With WC, we obtain for MnNi6Ga (P4/mmm) a magnetization M of 0.6 μB per atom.